DFT results

Sn/Ti(0001) (single adatom, B step, triangular microfacet) | transition-state theory on RPBE with PBEsol's prefactor (remark: the same calculation in r2SCAN+rVV10 missed its lab check on barriers; the adatom is metastable, as it's lower once it enters or rearranges the surface; only a scale, as the barrier is under 3 kT) | on-terrace surface-diffusion hopping rate per path at 250 °C: 1.7e+11 s⁻¹ | on-terrace surface-diffusion hopping rate per path at 400 °C: 2.9e+11 s⁻¹
Ru/o-HfO₂/Ru stack in short circuit ((111)-oriented Pca2_1 film, (0001)-oriented metal), 6 cation planes thick, hcp Ru strained to fit the film, abrupt single-domain model, polarization counted from cubic fluorite, with 1/2 F added for each outermost cation at its top interface, polarized toward the top interface | r2SCAN+rVV10 (remark: not checked against measurements) | P_z(mid-film structure) − P_z(cubic fluorite) at zero field: 35.2 μC/cm2 | electric displacement D at the film center: 35.4 μC/cm2 | out-of-plane lattice strain in the center of the film relative to bulk under the same in-plane strain: -0.1 % | mean bulk cation–anion polar displacement along the out-of-plane direction: 0.17 Å